First-principles data

| Compound | Symmetry | Method | Result |
|---|---|---|---|
| tetragonal Ca-Ag-Ga compound Ca3AgGa2 | P4/mmm | r²SCAN | mean Bader basin volume (Ca) 14.9 Å³; mean Bader basin volume (Ag) 34.7 Å³; mean Bader basin volume (Ga) 33.9 Å³ |
| V3MnRu4 | R-3m | r²SCAN | mean Bader basin volume (V) 9.2 Å³; mean Bader basin volume (Mn) 10.4 Å³; mean Bader basin volume (Ru) 17.3 Å³ |